Calculated properties

Within transition-state theory on ωB97M(2)//PBE0-D3(BJ), the gas-phase reaction Sc(OtBu)3 + NH3 → Sc(NH2)(OtBu)2 + tBuOH (remark: not checked against measurements; the saddle lies below the separated products; the reactants first form a complex; the barrier from the reactants' complex may be much higher) is found to have a log10 of the rate per molecule in s⁻¹ under 100 Pa of the co-reactant (200 °C) of -0.8, a log10 of the rate per molecule in s⁻¹ under 100 Pa of the co-reactant (300 °C) of 0.8 and a log10 of the rate per molecule in s⁻¹ under 100 Pa of the co-reactant (400 °C) of 1.9.

the gas-phase reaction TiCp2Cl2 + H2 → TiCpHCl2 + CpH was studied in transition-state theory on ωB97M-V//PBE0-D3(BJ) (remark: not checked against measurements), where its log10 of the rate per molecule in s⁻¹ under 100 Pa of the co-reactant (200 °C) equals -16.8, its log10 of the rate per molecule in s⁻¹ under 100 Pa of the co-reactant (300 °C) equals -13.1 and its log10 of the rate per molecule in s⁻¹ under 100 Pa of the co-reactant (400 °C) equals -10.5.

Within transition-state theory on PBE0-D3(BJ), the gas-phase reaction ZrCl4 + HF → ZrFCl3 + HCl (remark: not checked against measurements; the reactants first form a complex; the barrier from the reactants' complex may be much higher) is found to have a log10 of the rate per molecule in s⁻¹ under 100 Pa of the co-reactant (200 °C) of 3.6, a log10 of the rate per molecule in s⁻¹ under 100 Pa of the co-reactant (300 °C) of 3.6 and a log10 of the rate per molecule in s⁻¹ under 100 Pa of the co-reactant (400 °C) of 3.6.

Within transition-state theory on CCSD(T)//PBE0-D3(BJ), the gas-phase reaction MgEt2 + H2O → MgEt(OH) + C2H6 (remark: not checked against measurements; the reactants first form a complex; the barrier from the reactants' complex may be much higher) is found to have a log10 of the rate per molecule in s⁻¹ under 100 Pa of the co-reactant (200 °C) of 6.5, a log10 of the rate per molecule in s⁻¹ under 100 Pa of the co-reactant (300 °C) of 5.8 and a log10 of the rate per molecule in s⁻¹ under 100 Pa of the co-reactant (400 °C) of 5.4.

the gas-phase reaction CuCp2 + H2O → CuCp(OH) + CpH was studied in transition-state theory on ωB97M-V//PBE0-D3(BJ) (remark: not checked against measurements; the saddle lies below the separated products; the barrier from the reactants' complex may be much higher), where its log10 of the rate per molecule in s⁻¹ under 100 Pa of the co-reactant (200 °C) equals -3.1, its log10 of the rate per molecule in s⁻¹ under 100 Pa of the co-reactant (300 °C) equals -2.1 and its log10 of the rate per molecule in s⁻¹ under 100 Pa of the co-reactant (400 °C) equals -1.5.

Within transition-state theory on ωB97M-V//PBE0-D3(BJ), the gas-phase reaction TiCp(OMe)3 + NH3 → TiCp(NH2)(OMe)2 + MeOH (remark: not checked against measurements; the barrier from the reactants' complex may be much higher) is found to have a log10 of the rate per molecule in s⁻¹ under 100 Pa of the co-reactant (200 °C) of -6.3, a log10 of the rate per molecule in s⁻¹ under 100 Pa of the co-reactant (300 °C) of -4.8 and a log10 of the rate per molecule in s⁻¹ under 100 Pa of the co-reactant (400 °C) of -3.8.

the gas-phase reaction Ti(NMe2)4 + H2S → Ti(NMe2)3(SH) + HNMe2 was studied in transition-state theory on ωB97M-V//PBE0-D3(BJ) (remark: not checked against measurements; the barrier from the reactants' complex may be much higher), where its log10 of the rate per molecule in s⁻¹ under 100 Pa of the co-reactant (200 °C) equals 1.5, its log10 of the rate per molecule in s⁻¹ under 100 Pa of the co-reactant (300 °C) equals 1.7 and its log10 of the rate per molecule in s⁻¹ under 100 Pa of the co-reactant (400 °C) equals 1.8.

the gas-phase reaction MoO2(tBu-amd)2 + NH3 → MoO2(NH2)(tBu-amd) + HtBu-amd (tBu-amd: N,N'-di-tert-butylacetamidinato) was studied in transition-state theory on ωB97M(2)//PBE0-D3(BJ) (remark: not checked against measurements; the barrier from the reactants' complex may be much higher), where its log10 of the rate per molecule in s⁻¹ under 100 Pa of the co-reactant (200 °C) equals -7.6, its log10 of the rate per molecule in s⁻¹ under 100 Pa of the co-reactant (300 °C) equals -6.0 and its log10 of the rate per molecule in s⁻¹ under 100 Pa of the co-reactant (400 °C) equals -4.8.

the gas-phase reaction Rh(thd)3 + H2 → RhH(thd)2 + Hthd (thd: 2,2,6,6-tetramethyl-3,5-heptanedionato) was studied in transition-state theory on ωB97M(2)//PBE0-D3(BJ) (remark: not checked against measurements; oxidative addition wasn't searched), where its log10 of the rate per molecule in s⁻¹ under 100 Pa of the co-reactant (200 °C) equals -13.5, its log10 of the rate per molecule in s⁻¹ under 100 Pa of the co-reactant (300 °C) equals -10.2 and its log10 of the rate per molecule in s⁻¹ under 100 Pa of the co-reactant (400 °C) equals -8.0.

Within transition-state theory on ωB97M(2)//PBE0-D3(BJ), the gas-phase reaction Ir(Me-amd)(chd) + NH3 → Ir(NH2)(chd) + HMe-amd (Me-amd: N,N'-dimethylacetamidinato, chd: 1,3-cyclohexadiene) (remark: not checked against measurements; the saddle lies below the separated products; the reactants first form a complex; the barrier from the reactants' complex may be much higher) is found to have a log10 of the rate per molecule in s⁻¹ under 100 Pa of the co-reactant (200 °C) of -1.9, a log10 of the rate per molecule in s⁻¹ under 100 Pa of the co-reactant (300 °C) of 0.0 and a log10 of the rate per molecule in s⁻¹ under 100 Pa of the co-reactant (400 °C) of 1.4.

Within transition-state theory on PBE0-D3(BJ), the gas-phase reaction Zn(NEt2)2 + H2S → Zn(NEt2)(SH) + HNEt2 (remark: not checked against measurements; the reactants first form a complex; the barrier from the reactants' complex may be much higher) is found to have a log10 of the rate per molecule in s⁻¹ under 100 Pa of the co-reactant (200 °C) of 3.8, a log10 of the rate per molecule in s⁻¹ under 100 Pa of the co-reactant (300 °C) of 3.5 and a log10 of the rate per molecule in s⁻¹ under 100 Pa of the co-reactant (400 °C) of 3.3.

the gas-phase reaction Bi(OMe)3 + H2O → Bi(OH)(OMe)2 + MeOH was studied in transition-state theory on r²SCAN-D4//PBE0-D3(BJ) (remark: not checked against measurements; the barrier from the reactants' complex may be much higher), where its log10 of the rate per molecule in s⁻¹ under 100 Pa of the co-reactant (200 °C) equals 2.1, its log10 of the rate per molecule in s⁻¹ under 100 Pa of the co-reactant (300 °C) equals 2.1 and its log10 of the rate per molecule in s⁻¹ under 100 Pa of the co-reactant (400 °C) equals 2.1.

the gas-phase reaction MoCl4 + SiH4 → MoHCl3 + SiH3Cl was studied in transition-state theory on CCSD(T)//PBE0-D3(BJ) (remark: not checked against measurements; oxidative addition wasn't searched), where its log10 of the rate per molecule in s⁻¹ under 100 Pa of the co-reactant (200 °C) equals -7.4, its log10 of the rate per molecule in s⁻¹ under 100 Pa of the co-reactant (300 °C) equals -5.5 and its log10 of the rate per molecule in s⁻¹ under 100 Pa of the co-reactant (400 °C) equals -4.1.

Within transition-state theory on PBE0-D3(BJ), the gas-phase reaction Fe(dmap)3 + H2O → Fe(OH)(dmap)2 + Hdmap (dmap: 1-dimethylamino-2-propoxo) (remark: not checked against measurements; the saddle lies below the separated products; the reactants first form a complex; the barrier from the reactants' complex may be much higher) is found to have a log10 of the rate per molecule in s⁻¹ under 100 Pa of the co-reactant (200 °C) of 1.2, a log10 of the rate per molecule in s⁻¹ under 100 Pa of the co-reactant (300 °C) of 1.3 and a log10 of the rate per molecule in s⁻¹ under 100 Pa of the co-reactant (400 °C) of 1.3.

the gas-phase reaction MoCp(allyl)(CO)2 + NH3 → Mo(allyl)(NH2)(CO)2 + CpH was studied in transition-state theory on r²SCAN-D4//PBE0-D3(BJ) (remark: not checked against measurements; the saddle lies below the separated products; the barrier from the reactants' complex may be much higher), where its log10 of the rate per molecule in s⁻¹ under 100 Pa of the co-reactant (200 °C) equals -18.0, its log10 of the rate per molecule in s⁻¹ under 100 Pa of the co-reactant (300 °C) equals -14.4 and its log10 of the rate per molecule in s⁻¹ under 100 Pa of the co-reactant (400 °C) equals -11.9.

the gas-phase reaction In(dmap) + H2O → In(OH) + Hdmap (dmap: 1-dimethylamino-2-propoxo) was studied in transition-state theory on r²SCAN-D4//PBE0-D3(BJ) (remark: not checked against measurements; the saddle lies below the separated products; the reactants first form a complex; the barrier from the reactants' complex may be much higher), where its log10 of the rate per molecule in s⁻¹ under 100 Pa of the co-reactant (200 °C) equals 3.7, its log10 of the rate per molecule in s⁻¹ under 100 Pa of the co-reactant (300 °C) equals 4.4 and its log10 of the rate per molecule in s⁻¹ under 100 Pa of the co-reactant (400 °C) equals 4.9.

the gas-phase reaction VOCl3 + H2O → VOCl2(OH) + HCl was studied in transition-state theory on r²SCAN-D4//PBE0-D3(BJ) (remark: not checked against measurements; the barrier from the reactants' complex may be much higher), where its log10 of the rate per molecule in s⁻¹ under 100 Pa of the co-reactant (200 °C) equals -2.3, its log10 of the rate per molecule in s⁻¹ under 100 Pa of the co-reactant (300 °C) equals -1.4 and its log10 of the rate per molecule in s⁻¹ under 100 Pa of the co-reactant (400 °C) equals -0.7.

the gas-phase reaction TeEt2 + HF → TeEtF + C2H6 was studied in transition-state theory on PBE0-D3(BJ) (remark: not checked against measurements; the barrier from the reactants' complex may be much higher), where its log10 of the rate per molecule in s⁻¹ under 100 Pa of the co-reactant (200 °C) equals -19.4, its log10 of the rate per molecule in s⁻¹ under 100 Pa of the co-reactant (300 °C) equals -15.4 and its log10 of the rate per molecule in s⁻¹ under 100 Pa of the co-reactant (400 °C) equals -12.7.

Within transition-state theory on r²SCAN-D4//PBE0-D3(BJ), the gas-phase reaction ZrH4 + NH3 → ZrH3(NH2) + H2 (remark: not checked against measurements; the reactants first form a complex; the barrier from the reactants' complex may be much higher; at the collision or kT/h limit) is found to have a log10 of the rate per molecule in s⁻¹ under 100 Pa of the co-reactant (200 °C) of 7.0, a log10 of the rate per molecule in s⁻¹ under 100 Pa of the co-reactant (300 °C) of 7.0 and a log10 of the rate per molecule in s⁻¹ under 100 Pa of the co-reactant (400 °C) of 6.9.

the gas-phase reaction CoCp2 + HF → CoCpF + CpH was studied in transition-state theory on r²SCAN-D4//PBE0-D3(BJ) (remark: not checked against measurements; the saddle lies below the separated products; a ground state's spin is unsure; the products need a change of spin; the barrier from the reactants' complex may be much higher), where its log10 of the rate per molecule in s⁻¹ under 100 Pa of the co-reactant (200 °C) equals -4.3, its log10 of the rate per molecule in s⁻¹ under 100 Pa of the co-reactant (300 °C) equals -3.0 and its log10 of the rate per molecule in s⁻¹ under 100 Pa of the co-reactant (400 °C) equals -2.0.

the gas-phase reaction TiEt4 + H2S → TiEt3(SH) + C2H6 was studied in transition-state theory on CCSD(T)//PBE0-D3(BJ) (remark: not checked against measurements; the barrier from the reactants' complex may be much higher), where its log10 of the rate per molecule in s⁻¹ under 100 Pa of the co-reactant (200 °C) equals -2.1, its log10 of the rate per molecule in s⁻¹ under 100 Pa of the co-reactant (300 °C) equals -1.5 and its log10 of the rate per molecule in s⁻¹ under 100 Pa of the co-reactant (400 °C) equals -1.0.

the gas-phase reaction TaBr5 + HF → TaFBr4 + HBr was studied in transition-state theory on ωB97M(2)//PBE0-D3(BJ) (remark: not checked against measurements; the reactants first form a complex; the barrier from the reactants' complex may be much higher), where its log10 of the rate per molecule in s⁻¹ under 100 Pa of the co-reactant (200 °C) equals 2.3, its log10 of the rate per molecule in s⁻¹ under 100 Pa of the co-reactant (300 °C) equals 2.4 and its log10 of the rate per molecule in s⁻¹ under 100 Pa of the co-reactant (400 °C) equals 2.5.

the gas-phase reaction V(OiPr)4 + H2O → V(OH)(OiPr)3 + iPrOH was studied in transition-state theory on r²SCAN-D4//PBE0-D3(BJ) (remark: not checked against measurements; the saddle lies below the separated products; the barrier from the reactants' complex may be much higher), where its log10 of the rate per molecule in s⁻¹ under 100 Pa of the co-reactant (200 °C) equals 0.8, its log10 of the rate per molecule in s⁻¹ under 100 Pa of the co-reactant (300 °C) equals 1.0 and its log10 of the rate per molecule in s⁻¹ under 100 Pa of the co-reactant (400 °C) equals 1.2.

Within transition-state theory on ωB97M-V//PBE0-D3(BJ), the gas-phase reaction SbBr3 + HF → SbFBr2 + HBr (remark: not checked against measurements; the barrier from the reactants' complex may be much higher) is found to have a log10 of the rate per molecule in s⁻¹ under 100 Pa of the co-reactant (200 °C) of -3.6, a log10 of the rate per molecule in s⁻¹ under 100 Pa of the co-reactant (300 °C) of -2.4 and a log10 of the rate per molecule in s⁻¹ under 100 Pa of the co-reactant (400 °C) of -1.6.

the gas-phase reaction TiI4 + HF → TiFI3 + HI was studied in transition-state theory on ωB97M-V//PBE0-D3(BJ) (remark: not checked against measurements; the barrier from the reactants' complex may be much higher), where its log10 of the rate per molecule in s⁻¹ under 100 Pa of the co-reactant (200 °C) equals -0.3, its log10 of the rate per molecule in s⁻¹ under 100 Pa of the co-reactant (300 °C) equals 0.4 and its log10 of the rate per molecule in s⁻¹ under 100 Pa of the co-reactant (400 °C) equals 0.9.

the gas-phase reaction TiCl4 + H2O → TiCl3(OH) + HCl was studied in transition-state theory on ωB97M-V//PBE0-D3(BJ) (remark: not checked against measurements; the barrier from the reactants' complex may be much higher), where its log10 of the rate per molecule in s⁻¹ under 100 Pa of the co-reactant (200 °C) equals -1.4, its log10 of the rate per molecule in s⁻¹ under 100 Pa of the co-reactant (300 °C) equals -0.5 and its log10 of the rate per molecule in s⁻¹ under 100 Pa of the co-reactant (400 °C) equals 0.1.

the gas-phase reaction Co(MeCp)(CO)2 + H2 → CoH(CO)2 + MeCpH was studied in transition-state theory on CCSD(T)//PBE0-D3(BJ) (remark: not checked against measurements; the saddle lies below the separated products; a ground state's spin is unsure; a large T1 diagnostic; the products need a change of spin; oxidative addition wasn't searched), where its log10 of the rate per molecule in s⁻¹ under 100 Pa of the co-reactant (200 °C) equals -19.9, its log10 of the rate per molecule in s⁻¹ under 100 Pa of the co-reactant (300 °C) equals -14.4 and its log10 of the rate per molecule in s⁻¹ under 100 Pa of the co-reactant (400 °C) equals -11.1.

Within transition-state theory on r²SCAN-D4//PBE0-D3(BJ), the gas-phase reaction AlMe2(OiPr) + HF → AlMe2F + iPrOH (remark: not checked against measurements; the reactants first form a complex; the barrier from the reactants' complex may be much higher) is found to have a log10 of the rate per molecule in s⁻¹ under 100 Pa of the co-reactant (300 °C) of 6.6 and a log10 of the rate per molecule in s⁻¹ under 100 Pa of the co-reactant (400 °C) of 6.0.

the gas-phase reaction WBr5 + H2 → WHBr4 + HBr was studied in transition-state theory on ωB97M(2)//ωB97M-V (remark: not checked against measurements; spin-orbit coupling is treated only roughly), where its log10 of the rate per molecule in s⁻¹ under 100 Pa of the co-reactant (200 °C) equals -6.8, its log10 of the rate per molecule in s⁻¹ under 100 Pa of the co-reactant (300 °C) equals -5.0 and its log10 of the rate per molecule in s⁻¹ under 100 Pa of the co-reactant (400 °C) equals -3.8.

Within transition-state theory on CCSD(T)//PBE0-D3(BJ), the gas-phase reaction ZnF2 + H2O → ZnF(OH) + HF (remark: not checked against measurements; the saddle lies below the separated products; the reactants first form a complex; the barrier from the reactants' complex may be much higher) is found to have a log10 of the rate per molecule in s⁻¹ under 100 Pa of the co-reactant (200 °C) of 5.3, a log10 of the rate per molecule in s⁻¹ under 100 Pa of the co-reactant (300 °C) of 5.5 and a log10 of the rate per molecule in s⁻¹ under 100 Pa of the co-reactant (400 °C) of 5.2.

the gas-phase reaction WO2Br2 + NH3 → WO2Br(NH2) + HBr was studied in transition-state theory on PBE0-D3(BJ) (remark: not checked against measurements; the barrier from the reactants' complex may be much higher), where its log10 of the rate per molecule in s⁻¹ under 100 Pa of the co-reactant (200 °C) equals -3.6, its log10 of the rate per molecule in s⁻¹ under 100 Pa of the co-reactant (300 °C) equals -2.5 and its log10 of the rate per molecule in s⁻¹ under 100 Pa of the co-reactant (400 °C) equals -1.7.

the gas-phase reaction CoCl2 + SiH4 → CoHCl + SiH3Cl was studied in transition-state theory on ωB97M(2)//PBE0-D3(BJ) (remark: not checked against measurements; the saddle lies below the separated products; oxidative addition wasn't searched), where its log10 of the rate per molecule in s⁻¹ under 100 Pa of the co-reactant (200 °C) equals -4.5, its log10 of the rate per molecule in s⁻¹ under 100 Pa of the co-reactant (300 °C) equals -3.0 and its log10 of the rate per molecule in s⁻¹ under 100 Pa of the co-reactant (400 °C) equals -2.0.